tantalum arsenide (space group I4_1md), free-standing [100] NW (diameter 0.62 nm), 6 atoms/cell, cell formula Ta3As3 / r²SCAN / mean bond-length relaxation (d_relaxed − d_ideal)/d_ideal from the ideal cut 0.9 % / largest center-to-center distance between atoms across the nanowire 3.9 angstrom
a-SiN:H ([H] = 20 at.%, cell composition Si44N62H26), reaction Si-N + H2 → Si-H + H-N of one molecule with one Si-N bond, one bond chosen as representative, 1.71 Å long, coordination 4 N at the attacked Si and 3 Si at the leaving N, angles to the bond at that N 117° and 126° / transition-state theory on r2SCAN+rVV10 (remark: not checked against measurements; the glass is a bond-switching model; the attacked bond doesn't fully break; no tunnelling or back reaction) / log10 of the pre-exponential factor in s⁻¹ at 900 °C, including the zero-point contribution 11.8